Computed values

Au₄InBiSb₂ (space group I4/mmm), Ag_Bi defect, substituted fraction x = 1/4 | r2SCAN+SOC (remark: doubtful) | substitutional energy: 0.25 eV
LaAuGaAl2 (space group Imm2), (100) surface, 6.5 Å film | SCAN+rVV10 (remark: doubtful: it includes the strain energy of another functional's geometry) | surface energy σ: 1.45 J/m^2
BaAuGa₂(112̄0) surface (space group R3̄m), film 8.8 angstroms in thickness | DFT-r2SCAN | density of states N(E) averaged over approximately E_F ± 0.2 eV: 0.459 states/eV per atom
rock-salt UN | DFT-HSE06 | density of states N(E) averaged over approximately E_F ± 0.4 eV: 0.728 states/eV per atom | spin polarisation in the vicinity of the Fermi level: 42.86 % | maximum site-projected spin moment: 1.431 Bohr magnetons; vs experimental value: ordered moment 0.75 μB (NaCl type, for U, extrapolated to 0 K, neutron diffraction)
AgAlSe₂(112̄0) surface (space group P3m1), film 7.4 angstroms in thickness | HSEsol | electron affinity (EA): 3.43 eV
Sr3Sb2S4Te2 (space group R-3m), neutral S vacancy (next to 3 Sb and 3 Sr), 33-atom cell | r2SCAN+D3(BJ) | computed largest gap near E_F: 0.518 eV | computed E_gap (HOMO-LUMO): 0.518 eV
Pd₅InGe (space group P4/mmm), Li_Pd defect (12-fold site), substituted fraction x = 1/20 | rev-vdW-DF2 (remark: doubtful: it includes the strain energy of another functional's geometry) | substitutional energy: -0.50 eV
VRuGa (space group I4mm), W_V defect, substituted fraction x = 1/9 | DFT-HSE06 | substitutional energy: 1.14 eV
Zr₃RuRh₂(101̄0) surface (space group P3̄m1), film 11.9 angstroms in thickness | DFT (LDA) | work function φ: 3.94 eV
YScN₂(101̄0) surface (space group R3̄m), film 3.8 angstroms in thickness | HSE12 | computed minimum direct band gap: 3.081 eV
Sr2Pb4Te3Se3 (space group C2/m) | DFT-HSE06 | average volume per atom: 32.8 Å³ per atom
Au4GeSb3 (space group Pm-3m), neutral Sb-on-Ge antisite, 32-atom cell, from the pure elements | PET-MAD-S 1.6 (machine-learned potential) | formation enthalpy: -0.58 eV
SiC (space group P3m1), S_C defect (site 2 of 5), substituted fraction x = 1/20 | PBEsol+D3(BJ) (remark: doubtful: it includes the strain energy of another functional's geometry) | substitutional energy: 1.85 eV
AuAg₄Al(010) surface (space group Cmmm), film 6.3 angstroms in thickness | DFT-HSE06 (remark: doubtful: it includes the strain energy of another functional's geometry) | surface energy σ: 0.99 J/m^2
MgSn₄Te₅(112̄0) surface (space group R3̄m), film 4.4 angstroms in thickness | vdW-DF-cx | electron affinity (EA): 3.65 eV
Hf4Zr3Ti3CuRh (space group R3m) | PET-OMAD-S (machine-learned potential) | highest zone-center phonon frequency of the computed cell: 294.3 cm^-1
Ba₂Ag₄Ga₃Al (space group C222), In_Ag defect (site 1 of 3), substituted fraction x = 1/12 | DFT-PBEsol | a-axis length: 6.390 angstrom | lattice constant b: 6.533 angstrom | cell parameter along the c axis: 10.89 angstrom | avg. dopant–NN distance (4 neighbors): 2.753 angstrom | relative change in mean atomic volume: 0.721 %
YBiO2Se (space group Cmcm) | SG4 | average volume per atom: 17.5 Å³ per atom
La₂RuRh₃Si₂P₂ (space group C2) | MACE-MPA-0 (machine-learned potential) | E_f: -1.10 eV/atom
SrIn₂N₂ (space group P6₃/mmc), neutral In_Sr defect, 40-atom simulation cell, with respect to the elemental phases | DFT-HSE06 (remark: doubtful: it includes the strain energy of another functional's geometry) | formation enthalpy: 3.41 eV
Ba₂PdGe (space group R3m) | PET-MAD-S 1.6 (machine-learned potential) | lowest ω_opt(Γ) (< 0 if imaginary): 56.54 cm^-1
InAlAsSb (space group R3m), (11-20) surface, 10.8 Å film | MVS | IP: 5.36 eV
NaBC (space group P6̄m2) | HSEsol | computed bandgap energy: 0.92 eV
ZrAgZn₂ (space group Fm3̄m), Al_Zn defect, substituted fraction x = 1/16 | TM (remark: doubtful: it includes the strain energy of another functional's geometry) | substitutional energy: 0.12 eV